DFT results

* perovskite LaLuO$_{3}$(001)/orthorhombic LaInO$_{3}$(001) interface, lattice match 2: r2SCAN+rVV10 ideal work of separation 2.94 J m⁻², minimum distance across the interface d$_{min}$ 2.16 Å, interface dipole barrier -0.473 eV